Simulation summary

With r²SCAN-D4//ωB97X-D3(BJ), we obtain for the gas-phase dissociative ionization e⁻ + WF5(SMe) → WF4(SMe)⁺ + F + 2 e⁻ (remark: not checked against measurements) a thermochemical threshold energy at 0 K of 12.66 eV.